PBEsol predicts that tetragonal Sc3CoAu2 (P4/mmm, tetragonal) has a c13 of 100.6 GPa, a c33 of 165.0 GPa, a c44 of 48.33 GPa, a maximum spin magnetic moment on a single atom of 0.697 μ_B and a νH of 0.343. PBEsol predicts that Cd3Zn2Se2Te3 (R3m) has a c13 of 32.07 GPa, a c33 of 84.05 GPa, a c44 of 15.43 GPa, a νH of 0.335, a longitudinal wave velocity of the polycrystalline aggregate of 3.555 km s⁻¹ and a speed of sound (shear waves, polycrystal) of 1.772 km s⁻¹. PBEsol predicts that tetragonal WCo2Al (P4/mmm, tetragonal) has a c13 of 174.2 GPa, a c33 of 357.8 GPa, a c44 of 185.1 GPa, a νH of 0.254, a longitudinal wave velocity of the polycrystalline aggregate of 6.208 km s⁻¹ and a speed of sound (shear waves, polycrystal) of 3.566 km s⁻¹. PBEsol gives hexagonal LuScO3 (P63/mmc, hexagonal) a c13 of 112.2 GPa, a c33 of 236.9 GPa, a c44 of 82.38 GPa, a νH of 0.311, a longitudinal wave velocity of the polycrystalline aggregate of 6.230 km s⁻¹ and a speed of sound (shear waves, polycrystal) of 3.263 km s⁻¹. LDA predicts that trigonal In2Al4P5As (P3m1, trigonal) has a c13 of 42.78 GPa, a c33 of 163.4 GPa, a c44 of 32.36 GPa, a νH of 0.287 and an estimated Vickers hardness (empirical correlation) of 6.020 GPa. PBEsol gives CdZn6Te7 (R3m) a c13 of 29.02 GPa, a c33 of 90.51 GPa, a c44 of 19.16 GPa and a νH of 0.303. PBEsol predicts that tetragonal LaBiO2Te (I4mm, tetragonal) has a c13 of 43.77 GPa, a c33 of 97.53 GPa, a c44 of 21.75 GPa, a νH of 0.301, a longitudinal wave velocity of the polycrystalline aggregate of 3.811 km s⁻¹ and a speed of sound (shear waves, polycrystal) of 2.032 km s⁻¹. PBEsol gives rhombohedral SrMgSe2 (R-3m, rhombohedral) a c13 of 35.17 GPa, a c33 of 93.61 GPa, a c44 of 34.85 GPa, a νH of 0.263, a longitudinal wave velocity of the polycrystalline aggregate of 4.559 km s⁻¹ and a speed of sound (shear waves, polycrystal) of 2.587 km s⁻¹.